{"formula": "Sc4PdNi3", "sg": "R-3m", "xc": "PET-OMat-S (machine-learned potential)", "arithmetic mean of the Voigt and Reuss shear moduli [GPa]": 36.51, "Hill-averaged Young's modulus [GPa]": 98.21, "C11 [GPa]": 158.9, "C12 [GPa]": 83.20, "C13 [GPa]": 75.80, "C33 [GPa]": 162.9}
{"formula": "Zr4N3", "sg": "I4/mmm", "xc": "PET-OMat-S (machine-learned potential)", "arithmetic mean of the Voigt and Reuss shear moduli [GPa]": 109.8, "Hill-averaged Young's modulus [GPa]": 277.3, "C11 [GPa]": 381.4, "C12 [GPa]": 109.0, "C13 [GPa]": 109.3, "C33 [GPa]": 338.2}
{"formula": "MnFe3Co2", "sg": "Cmmm", "xc": "MEAM (force field)", "arithmetic mean of the Voigt and Reuss shear moduli [GPa]": 77.14, "Hill-averaged Young's modulus [GPa]": 204.1, "ν_VRH": 0.323, "longitudinal acoustic velocity (polycrystalline average) [km s⁻¹]": 6.037, "polycrystalline transverse sound velocity [km s⁻¹]": 3.086, "θ_D^el [K]": 454.4}
{"formula": "Hf3AuGa3", "sg": "C2/m", "xc": "PET-OMat-S (machine-learned potential)", "arithmetic mean of the Voigt and Reuss shear moduli [GPa]": 57.01, "Hill-averaged Young's modulus [GPa]": 148.6, "ν_VRH": 0.303, "longitudinal acoustic velocity (polycrystalline average) [km s⁻¹]": 4.101, "polycrystalline transverse sound velocity [km s⁻¹]": 2.181, "θ_D^el [K]": 273.6}
{"formula": "Fe6InGaB", "sg": "P-6", "xc": "PET-OMat-S (machine-learned potential)", "arithmetic mean of the Voigt and Reuss shear moduli [GPa]": 53.01, "Hill-averaged Young's modulus [GPa]": 138.3, "frequency of the highest optical mode at Γ in the computed cell [cm-1]": 565.4, "ν_VRH": 0.304, "longitudinal acoustic velocity (polycrystalline average) [km s⁻¹]": 4.896, "polycrystalline transverse sound velocity [km s⁻¹]": 2.598}
{"formula": "EuHBr", "sg": "P4/nmm", "xc": "PBEsol", "arithmetic mean of the Voigt and Reuss shear moduli [GPa]": 26.01, "Hill-averaged Young's modulus [GPa]": 64.53, "C11 [GPa]": 80.89, "C12 [GPa]": 27.34}
{"formula": "ordered Mg0.25Hg0.75Se0.25Te0.75", "sg": "R3m", "xc": "PBEsol", "arithmetic mean of the Voigt and Reuss shear moduli [GPa]": 12.64, "Hill-averaged Young's modulus [GPa]": 34.44, "C11 [GPa]": 63.73, "C12 [GPa]": 34.12, "C13 [GPa]": 28.64, "C33 [GPa]": 65.78}
{"formula": "Au2SbTe", "sg": "R-3m", "xc": "MACE-MPA-0 (machine-learned potential)", "arithmetic mean of the Voigt and Reuss shear moduli [GPa]": 18.51, "Hill-averaged Young's modulus [GPa]": 51.25, "C11 [GPa]": 98.50, "C12 [GPa]": 54.83, "C13 [GPa]": 67.87, "C33 [GPa]": 86.04}
{"formula": "Au2Cu13", "sg": "P-1", "xc": "PET-OMAD-S (machine-learned potential)", "arithmetic mean of the Voigt and Reuss shear moduli [GPa]": 43.42, "Hill-averaged Young's modulus [GPa]": 119.0, "ν_VRH": 0.371, "longitudinal acoustic velocity (polycrystalline average) [km s⁻¹]": 4.367, "polycrystalline transverse sound velocity [km s⁻¹]": 1.978, "θ_D^el [K]": 288.6}
{"formula": "Sr2Ag2Ge", "sg": "C2/c", "xc": "PET-OMat-S (machine-learned potential)", "arithmetic mean of the Voigt and Reuss shear moduli [GPa]": 15.91, "Hill-averaged Young's modulus [GPa]": 42.13, "ν_VRH": 0.324, "longitudinal acoustic velocity (polycrystalline average) [km s⁻¹]": 3.253, "polycrystalline transverse sound velocity [km s⁻¹]": 1.661, "θ_D^el [K]": 185.4}
{"formula": "NiRhAgCu3", "sg": "I4/mmm", "xc": "SevenNet-0 (machine-learned potential)", "arithmetic mean of the Voigt and Reuss shear moduli [GPa]": 39.28, "Hill-averaged Young's modulus [GPa]": 108.6, "frequency of the highest optical mode at Γ in the computed cell [cm-1]": 254.3, "ΔE_mix vs. P4/mmm Rh2AgCu3 and P4/mmm Ni2AgCu3 [meV/atom]": -6.090, "ν_VRH": 0.383, "longitudinal acoustic velocity (polycrystalline average) [km s⁻¹]": 4.626}
{"formula": "Sc3HfPd4", "sg": "R-3m", "xc": "SevenNet-0 (machine-learned potential)", "arithmetic mean of the Voigt and Reuss shear moduli [GPa]": 8.12, "Hill-averaged Young's modulus [GPa]": 23.80, "C11 [GPa]": 144.7, "C12 [GPa]": 113.7, "C13 [GPa]": 99.12, "C33 [GPa]": 141.2}
{"formula": "MnRh5In4", "sg": "P4/mmm", "xc": "MACE-MPA-0 (machine-learned potential)", "arithmetic mean of the Voigt and Reuss shear moduli [GPa]": 54.68, "Hill-averaged Young's modulus [GPa]": 146.3, "C11 [GPa]": 189.6, "C12 [GPa]": 126.5, "C13 [GPa]": 131.5, "C33 [GPa]": 192.2}
{"formula": "Ti5Pt", "sg": "P2/m", "xc": "PET-OMAD-S (machine-learned potential)", "arithmetic mean of the Voigt and Reuss shear moduli [GPa]": 24.46, "Hill-averaged Young's modulus [GPa]": 68.75, "ν_VRH": 0.406, "longitudinal acoustic velocity (polycrystalline average) [km s⁻¹]": 4.513, "polycrystalline transverse sound velocity [km s⁻¹]": 1.799, "θ_D^el [K]": 241.2}
{"formula": "Ti3V3Pt2", "sg": "R32", "xc": "MACE-MPA-0 (machine-learned potential)", "arithmetic mean of the Voigt and Reuss shear moduli [GPa]": 70.93, "Hill-averaged Young's modulus [GPa]": 185.5, "frequency of the highest optical mode at Γ in the computed cell [cm-1]": 257.3, "ΔE_mix vs. Pm-3n Ti3Pt and Pm-3n V3Pt [meV/atom]": 14.84, "ν_VRH": 0.308, "longitudinal acoustic velocity (polycrystalline average) [km s⁻¹]": 5.188}
{"formula": "Ga2AlTe3", "sg": "C2/m", "xc": "SevenNet-l3i5+D3(BJ) (machine-learned potential)", "arithmetic mean of the Voigt and Reuss shear moduli [GPa]": 10.75, "Hill-averaged Young's modulus [GPa]": 27.67, "ν_VRH": 0.287}
{"formula": "ordered Sr4CdInSn1.5Si0.5", "sg": "Fmm2", "xc": "PET-OMAD-S (machine-learned potential)", "arithmetic mean of the Voigt and Reuss shear moduli [GPa]": 17.19, "Hill-averaged Young's modulus [GPa]": 43.47, "frequency of the highest optical mode at Γ in the computed cell [cm-1]": 220.0, "ΔE_mix vs. Pmm2 Sr4CdInSi2 and Pmm2 Sr4CdInSn2 [meV/atom]": 3.906, "ν_VRH": 0.264, "longitudinal acoustic velocity (polycrystalline average) [km s⁻¹]": 3.336}
{"formula": "V7Sn", "sg": "I4/mmm", "xc": "MACE-MPA-0 (machine-learned potential)", "arithmetic mean of the Voigt and Reuss shear moduli [GPa]": 49.53, "Hill-averaged Young's modulus [GPa]": 134.9, "C11 [GPa]": 229.0, "C12 [GPa]": 129.9, "C13 [GPa]": 131.3, "C33 [GPa]": 223.0}
{"formula": "ScZr8", "sg": "P6/mmm", "xc": "PET-MAD-S 1.6 (machine-learned potential)", "arithmetic mean of the Voigt and Reuss shear moduli [GPa]": 50.89, "Hill-averaged Young's modulus [GPa]": 127.0, "C11 [GPa]": 170.2, "C12 [GPa]": 61.22, "C13 [GPa]": 24.35, "C33 [GPa]": 195.3}
{"formula": "CsAlTe2", "sg": "C2/c", "xc": "HSE06", "arithmetic mean of the Voigt and Reuss shear moduli [GPa]": 5.08, "Hill-averaged Young's modulus [GPa]": 13.02, "ν_VRH": 0.282, "longitudinal acoustic velocity (polycrystalline average) [km s⁻¹]": 2.041, "polycrystalline transverse sound velocity [km s⁻¹]": 1.124, "θ_D^el [K]": 106.6}
{"formula": "K2NaBP2", "sg": "C2/m", "xc": "r2SCAN", "arithmetic mean of the Voigt and Reuss shear moduli [GPa]": 9.67, "Hill-averaged Young's modulus [GPa]": 25.31, "ν_VRH": 0.309, "longitudinal acoustic velocity (polycrystalline average) [km s⁻¹]": 4.426, "polycrystalline transverse sound velocity [km s⁻¹]": 2.328, "θ_D^el [K]": 258.4}
{"formula": "ordered Cs0.25Li0.75Ta0.25Nb0.75S3", "sg": "R-3", "xc": "MACE-MPA-0 (machine-learned potential)", "arithmetic mean of the Voigt and Reuss shear moduli [GPa]": 27.88, "Hill-averaged Young's modulus [GPa]": 72.10, "frequency of the highest optical mode at Γ in the computed cell [cm-1]": 376.0, "ν_VRH": 0.293, "longitudinal acoustic velocity (polycrystalline average) [km s⁻¹]": 4.869, "polycrystalline transverse sound velocity [km s⁻¹]": 2.635}
{"formula": "Sr2Li2CuAgO4", "sg": "C2", "xc": "SevenNet-0 (machine-learned potential)", "arithmetic mean of the Voigt and Reuss shear moduli [GPa]": 24.96, "Hill-averaged Young's modulus [GPa]": 65.49, "frequency of the highest optical mode at Γ in the computed cell [cm-1]": 691.5, "ΔE_mix vs. P-4m2 SrLiCuO2 and P-4m2 SrLiAgO2 [meV/atom]": -7.125, "ν_VRH": 0.312, "longitudinal acoustic velocity (polycrystalline average) [km s⁻¹]": 4.421}
{"formula": "stannite Ag2CdGeSe4", "xc": "PBEsol", "arithmetic mean of the Voigt and Reuss shear moduli [GPa]": 14.88, "Hill-averaged Young's modulus [GPa]": 41.03, "C11 [GPa]": 67.77, "C12 [GPa]": 50.50, "C13 [GPa]": 50.47, "C33 [GPa]": 69.38}